Calculated properties

crystal & case & theory & remark & result \\
\hline
pristine Co(0001) & Mo atom (in ClMoO2; bonded to 2 O and Cl, and to Co of the surface) of the adsorbed product of the step MoO2Cl2 → MoO2Cl* + Cl*, coverage 1.19 per nm² & PBEsol ΔSCF on r²SCAN+rVV10 geometries & not checked against measurements; the product may have lower forms; less sure for a transition metal in a compound & work-function-corrected Mo 3d5/2 BE shift (adsorbate-free surface Φ added) relative to Mo coordinated by 2 O and 2 Cl in gas-phase MoO₂Cl₂ -4.81 eV \\
a-HfO₂ (6.7 OH/nm²) & Mo atom (in a molecule with no bond to the surface; bonded to 6 C) of intact adsorbed Mo(CO)6, coverage 0.84 per nm² & PBEsol ΔSCF on r²SCAN+rVV10 geometries & not checked against measurements; one small patch, and a learned potential made the glass; less sure for a transition metal in a compound & core-level Mo 3d5/2 binding-energy shift relative to Mo bonded to 6 C in gaseous hexacarbonylmolybdenum -0.93 eV \\
bare wurtzite ZnO(10-10) & Mo atom (in ClMoO2; bonded to 2 O and Cl, and to 2 O of the surface) of reacted MoO2Cl2 (split into ClMoO2 (on O and Zn) and Cl (on Zn)), coverage 0.75 per nm² & PBEsol ΔSCF on r²SCAN+rVV10 geometries & not checked against measurements; other products may be lower; less sure, as electrons probably drifted into a level that the hole pulls down; less sure for a transition metal in a compound & Mo 3d5/2 binding energy shift with respect to Mo bound to 2 O and 2 Cl atoms in gaseous MoO₂Cl₂ -2.46 eV \\
fluorinated bixbyite In2O3(111), with 3.4 bridging F per nm² & Mo atom (in F5Mo; bonded to 5 F, and to O of the surface) of reacted MoF6 (split into F5MoO (with O from the slab, on In) and F (on In)), coverage 0.56 per nm² & r²SCAN ΔSCF on r²SCAN+rVV10 geometries & not checked against measurements; other products may be lower; less sure, as electrons probably drifted into a level that the hole pulls down; less sure for a transition metal in a compound & Mo 3d5/2 binding energy shift relative to Mo bonded to 6 F in gas-phase MoF₆ -4.23 eV; screening contribution to the Mo 3d5/2 binding energy shift with respect to Mo bound to 6 F atoms in gaseous MoF₆ -2.47 eV \\